When S at the asymmetric 70° grain boundary (10 -6 -4 1)/(8 -6 -2 -9) in hcp Ru (lowest arrangement found, 7.94 solute atoms per nm²) is calculated with PBEsol (remark: not checked against measurements; the solute changed the boundary's structure; a lower structure may exist), the per-solute average segregation energy vs. the ground-state site in bulk Ru, negative if bound is -2.92 eV.